DFT results

| Formula | Space group | System | Theory | Remark | Result | measured |
|---|---|---|---|---|---|---|
| Ga6Sn | No. 125 | - | HSE06 | doubtful: it includes the strain energy of another functional's geometry | formation energy 0.08 eV per atom | - |
| CoPtNi3Cu2Al7 | No. 38 | - | r²SCAN | - | electronic DOS in a window of about ±0.4 eV centered on the Fermi energy 0.288 states/eV per atom; spin polarization P close to the Fermi level 1.22 %; largest atomic spin magnetic moment 0.851 μB | - |
| TaNb2Si6 | C222 | - | GGA-PBEsol | - | electronic DOS in a window of about ±0.4 eV centered on the Fermi energy 0.320 states/eV per atom | - |
| Cs2TeI6 | Fm-3m | neutral I vacancy, 36-atom cell | DD-RSH-CAM | - | calculated widest band gap in the vicinity of the Fermi level 1.896 eV; calculated E_LUMO − E_HOMO 1.896 eV; total spin moment per cell 1 μB; largest atomic spin magnetic moment 0.422 μB | undoped Cs2TeI6 (Fm-3m): optical gap = 1.59 eV (approximate, UV-visible diffuse reflectance) |
| ordered Hg0.25Zn0.75Se(11-20) surface | No. 156 | film thickness 4.1 Å | optB88-vdW | doubtful: it includes the strain energy of another functional's geometry | surface energy per unit area 0.38 J/m^2 | - |
| ScGe | I41/amd | (101) surface, 7.6 Å film | HISS | doubtful: it includes the strain energy of another functional's geometry | surface energy per unit area 1.43 J/m^2 | - |
| zincblende AlAs | No. 216 | substitutional Pb on the Al site, 1 in every 27 substituted | r²SCAN | doubtful | total spin moment per cell 0.250 μB; largest atomic spin magnetic moment 0.026 μB | - |
| Fe6BSiGe | P-6 | - | MGGAC | - | electronic DOS in a window of about ±0.4 eV centered on the Fermi energy 0.412 states/eV per atom; spin polarization P close to the Fermi level -61.07 %; largest atomic spin magnetic moment 2.507 μB | - |
| pyrite-type SiN2 | - | substitutional Ru on the Si site, x_Ru = 12.5% | GGA-PBEsol | doubtful: the moment doesn't fit the electron count, so bands are partly filled on this k-mesh | total spin moment per cell 1.532 μB; largest atomic spin magnetic moment 0.856 μB | - |
| SnTiNb2S8 | Cm | - | HSE06+D3(BJ) | - | calculated electronic band gap 0.00 eV | - |
| antifluorite Li6CoO4 | - | substitutional Mn on the Li site (site 2 of 2), x_Mn = 8.33% | PBEsol+SOC | - | total spin moment per cell 9.992 μB; largest atomic spin magnetic moment 3.933 μB; maximum on-site orbital magnetic moment (absolute value) 0.194 μB | - |
| Na2MoF6 | No. 162 | neutral F interstitial, 27 atoms/cell | r²SCAN | - | maximum atomic displacement in the host lattice 2.494 angstrom | - |
| beta-Nb2C | No. 162 | substitutional In on the Nb site, 1 in every 18 substituted | SCAN | - | electronic DOS in a window of about ±0.4 eV centered on the Fermi energy 0.444 states/eV per atom | - |
| Y3NiIn5 | No. 189 | - | r²SCAN | - | formation energy -0.61 eV per atom | - |
| Zr2Pt3PdSi4 | No. 115 | neutral Pd interstitial, 40-atom supercell, referenced to the pure elements | HSE06 | doubtful: it includes the strain energy of another functional's geometry | ΔE_f 1.98 eV | - |
| ordered W0.875Mo0.125N | No. 3 | - | r²SCAN | - | lattice parameter a 5.698 angstrom; b 4.940 angstrom; cell parameter along the c axis 6.450 angstrom | - |
| YSeF(10-10) surface | No. 194 | film thickness 3.5 Å | HISS+SOC | - | calculated direct band gap 3.400 eV | - |
| FeRhNi2(100) surface | No. 139 | film thickness 3.6 Å | HSE12s | - | calculated electronic band gap 0.00 eV | - |
| InSb3STe5 | Cm | sheet, 3 layers | LDA | doubtful | electron affinity χ 5.13 eV | - |
| RbAu2AsS4 | No. 23 | - | PBEsol+D3 | - | average electron effective mass 0.58 mₑ | - |
| AgBi2O3F | P21/m | - | r²SCAN | - | lattice parameter a 7.694 angstrom; b 3.553 angstrom; cell parameter along the c axis 8.592 angstrom | - |
| TiVO4 | No. 30 | - | HSE06 | - | electronic DOS in a window of about ±0.4 eV centered on the Fermi energy 0.000 states/eV per atom; largest atomic spin magnetic moment 0.863 μB | - |
| CsRb2LaF6(010) surface | No. 12 | film thickness 7.0 Å | vdW-DF3-opt1 | - | electron affinity χ 1.58 eV | - |
| Ru4Ge3Si3 | C2 | - | HSE06 | - | calculated widest band gap in the vicinity of the Fermi level 0.788 eV; calculated E_LUMO − E_HOMO 0.788 eV | - |